Simulation summary

formula, symmetry, case, theory, band gap by G0W0 from r2SCAN with spin-orbit coupling [eV], splitting of the conduction edge between the spins by G0W0 from r2SCAN with spin-orbit coupling [eV], margin from the conduction edge up to the lowest empty d level by G0W0 from r2SCAN with spin-orbit coupling [eV]
BaCrTeO6, C2, start: r²SCAN, spin-polarised G0W0 from r²SCAN (with r²SCAN+U's spin-orbit coupling added), 2.42, 0.00, 0.00
O1 V1, No. 59, start: r²SCAN, spin-polarised G0W0 from r²SCAN (with PBEsol+U's spin-orbit coupling added), 2.34, 0.00, 0.12